harmonic transition-state theory on optB88-vdW//rev-vdW-DF2 run on reaction AlI2* + CuI* → AlI3* + Cu* on the Al-terminated θ-CuAl2(001) surface (remark: the same calculation in rev-vdW-DF2 missed its lab check on barriers; the surface itself rearranges; the saddle is only one stage's, and another may be higher; DFT didn't follow the whole path) finished: log10 of the backward rate constant in s⁻¹ (300 °C, per site at unit coverages) = 10.7
CCSD(T)//ωB97X-D3(BJ) run on dissociation of TaCl2Br into TaCl2 and Br in the gas phase (remark: not checked against measurements; a ground state's spin is unsure) finished: bond dissociation energy at 0 K = 3.98 eV
DFT-HSE06 run on monoclinic ZrO2 (space group P2_1/c), W interstitial migration, path: the lowest for long-range travel along one line, charge +2 (remark: not checked against measurements) finished: migration barrier = 3.20 eV
DFT-r2SCAN run on an O vacancy near the interface of SiO2 on Si(001), 0.6 Å into the amorphous SiO2 from interface 2, at a site bonded to 2 Si (remark: one site in one model; shallow levels aren't counted) finished: stable charge across the gap of Si = 0.00 e
DFT-r2SCAN run on +2 charged peroxide defect (self-trapped holes) in amorphous indium gallium zinc oxide (In:Ga:Zn = 4:1:1), charge +2, as a peroxide ion, with O bonded to Zn at 2.01 Å, Zn at 2.02 Å, and O bonded to Zn at 2.09 Å, In at 2.13 Å, Zn at 2.35 Å (remark: a learned potential made the glass) finished: O-O bond length = 1.509 Å, highest harmonic wavenumber of the defect's atoms, with the host held = 833 cm-1, mean Bader charge of that O = -0.70 e
r2SCAN + harmonic transition-state theory run on added chlorine atom in amorphous Ta2N, mean over cells, no tunneling (remark: not checked against measurements; the glass itself settled at a site, which makes this unsure; a saddle's energy may be too low, if the glass itself settled; a most stable site has a host atom moved to another place, and a lower one may have been missed; an unconverged hop may be higher; a cell of the glass isn't fully settled; for H in metallic glasses such barriers are mostly above the measured ones; a learned potential made the glass; may be off by several orders of magnitude) finished: log10 of the diffusivity in m²/s (25 °C) = -70.8, log10 of the diffusivity in m²/s (100 °C) = -58.0, log10 of the diffusivity in m²/s (400 °C) = -35.3
RPBE//rev-vdW-DF2 run on H-transfer step from adsorbed CH3C(N)NC(CH2)CHO to the Cu(111) surface, CH3C(N)NC(CH2)CHO* → CH3C(N)NC(CH2)CO* + H* finished: activation barrier from the adsorbed reactant = 1.05 eV
r2SCAN ΔSCF on r2SCAN+rVV10 geometries run on α-Al2O3 (0001) (hydroxylated, bridging OH: 15.3 nm⁻²), Cl atom (bonded to Zr; accepting an H bond from O; one of 4 alike) of intact adsorbed ZrCl4, coverage 0.73 per nm² (remark: not checked against measurements) finished: core-level Cl 2p3/2 binding-energy shift (relative to Cl bonded to Zr in gaseous ZrCl4) = -3.91 eV, initial-state part of the Cl 2p3/2 shift (relative to Cl bonded to Zr in gaseous ZrCl4) = -3.00 eV, final-state (screening) part of the Cl 2p3/2 shift (relative to Cl bonded to Zr in gaseous ZrCl4) = -0.91 eV
transition-state theory on rev-vdW-DF2//r2SCAN+rVV10 run on pristine W(110), H2 adsorbed on a full inhibitor layer of methanesulfonic acid (bound by MeSO3H → CH3SO3* + ½ H2; 6.1 per nm²), 1.48 nm² cell, gas at 10 Pa (remark: r2SCAN+rVV10 missed its lab check on layers' densities and losses) finished: log10 of the equilibrium fractional coverage by the intact molecule, ignoring reactions (250 °C) = -7.7
DFT-r2SCAN run on MgO, vacancy-assisted diffusion of substitutional In on Mg sites, path: the lowest for long-range travel, charge -1 (remark: a rival form or path lies close; not checked against measurements) finished: migration volume (positive if pressure raises the barrier) = 2.7 Å³, slope of the migration barrier with tensile biaxial strain in the (001) plane (minimum over orientations) = -115 meV/%, slope of the migration barrier with tensile biaxial strain in the (001) plane (maximum over orientations) = -1 meV/%, slope of the migration barrier with tensile strain under uniaxial stress along [110] (minimum over orientations) = -168 meV/%, slope of the migration barrier with tensile strain under uniaxial stress along [110] (maximum over orientations) = 59 meV/%
CCSD(T)//ωB97X-D3(BJ) run on gaseous Al(OH2), name: aquaaluminium (remark: not checked against measurements; a structure keeps a stray imaginary mode; the neutral has a lower form) finished: vertical ionization energy = 5.11 eV, adiabatic ionization energy = 5.09 eV, adiabatic electron affinity (the anion is rearranged) = 2.84 eV
DFT-HSE06 run on HfO2 (space group Pca2_1), defect pair of a Mg atom occupying a Hf lattice site and an O vacancy, in its lowest form at each charge (remark: the supercell may bias an open shell's anisotropy; not checked against measurements) finished: lowest principal value of the elastic dipole (positive if it expands the crystal) (charge -1, Fermi level at the valence band top) = -3.5 eV, middle principal value of the elastic dipole (positive if it expands the crystal) (charge -1, Fermi level at the valence band top) = 1.6 eV, highest principal value of the elastic dipole (positive if it expands the crystal) (charge -1, Fermi level at the valence band top) = 4.0 eV
DFT-r2SCAN run on In-Zn-O in the amorphous phase (In:Zn at. ratio 1:3), O atom (bonded to 2 In and 2 Zn; 3.54 Å from the defect) at an O vacancy holding one H (charge +1; as H on metal; the missing O was bonded to 1 In and 3 Zn; nearest metals Zn at 1.9 Å, Zn at 1.9 Å, Zn at 2.5 Å, In at 2.7 Å and In at 3.3 Å) (remark: not checked against measurements; a learned potential made the glass; the structure isn't a minimum in HSE06; without the cell's charged background, about 0.2 eV higher per unit of positive charge; with the core hole its sign may differ) finished: initial-state O 1s binding-energy shift (relative to its element's mean in the defect-free film) = 0.46 eV, initial-state O 1s binding-energy shift (relative to the same atom without the defect) = 0.14 eV
harmonic transition-state theory on RPBE//rev-vdW-DF2 run on the reaction Mo((CH3)3CN)2(N(CH3)2)2* → Mo((CH3)3CN)2(N(CH3)2)* + N(CH3)2* on Si-terminated tetragonal MoSi2(112) (remark: the saddle has no imaginary mode on a rigid slab; the barrier may be too low, as DFT didn't follow the whole path) finished: log10 of the forward rate constant in s⁻¹ (200 °C) = 10.6, log10 of the forward rate constant in s⁻¹ (300 °C) = 11.0, log10 of the forward rate constant in s⁻¹ (400 °C) = 11.3, log10 of the backward rate constant in s⁻¹ (300 °C, per site at unit coverages) = -5.9, log10 of the reaction probability per collision from the gas (300 °C) = -12.5
transition-state theory on optB88-vdW//r2SCAN+rVV10 run on NH2/NH-terminated amorphous Si3N4 (4.3 NH2/nm², 4.3 NH/nm²), reaction [C5H7O2]* + Hf(MeCp)2Me2 → Me* + [C5H7O2]Hf(MeCp)2Me (Hf(MeCp)2Me2 = dimethylbis(methylcyclopentadienyl)hafnium) at a full inhibitor layer of acetylacetone (enol) (bound by Hacac + NH2* → C5H7O2* + NH3; 3.4 per nm²), 1.16 nm² cell, gas at 10 Pa (remark: not checked against measurements; from a constrained structure, not a true saddle; its edge-sharing tetrahedra may be unusually reactive; one patch of a glass that a learned potential made; the final products' energy is unknown; the slab has a lower form; with estimated vibrations) finished: log10 of the net rate per site in s⁻¹, ignoring competing reactions (150 °C) = -44.3, log10 of the net rate per site in s⁻¹, ignoring competing reactions (250 °C) = -36.5, log10 of the net rate per site in s⁻¹, ignoring competing reactions (350 °C) = -31.1
DFT-r2SCAN run on amorphous In-Ga-Zn oxide (In:Ga:Zn = 2:2:1), O atom (bonded to 3 In and 1 Ga; to 2 In and 1 Ga without the defect; 2.71 Å from the defect) at interstitial H (charge -1; as H on metal; nearest metals In at 1.9 Å, In at 2.0 Å, Ga at 2.8 Å, Ga at 3.0 Å and In at 3.3 Å) (remark: such values missed their lab check; a learned potential made the glass; usually not the lowest form at this charge) finished: quadrupole coupling C_Q of ¹⁷O = -2.27 MHz, field-gradient asymmetry η = 0.88